Simulation summary

Crystal  Space group  Case  Method  Resistivity from phonons at 300 K (in the basal plane) [μΩ cm]  Resistivity from phonons at 300 K (along c) [μΩ cm]  Electron-phonon coupling constant λ  Electrons' mean free path at 300 K [nm]  experiment
trigonal BaSi2  P-3m1  +0.75% biaxial strain in the (0001) plane  r2SCAN  28.17  51.60  0.361  8.769  -
W2C  P-31m  -  PBEsol  39.18  38.02  0.929  2.705  W2C (hexagonal): resistivity 81 μΩ cm; W2C (phase not stated): resistivity 76 μΩ cm